Calculated properties

Within r2SCAN+SOC, orthorhombic Zr2Zn3Ga3 (#47) is found to have an electronic density of states near the Fermi level (within about 0.4 eV) of 0.245 states/eV per atom.